According to r2SCAN on HSE06 geometries, Sc on Hf's site next to interstitial H in monoclinic HfO2 (space group P21/c) (charge +1, spin 1/2, about C1 symmetry) has a net spin on all the H atoms of 0.00 electrons, a net spin on all the Hf atoms of -0.04 electrons, a net spin on all the O atoms of 1.05 electrons and a net spin on all the Sc atoms of -0.01 electrons.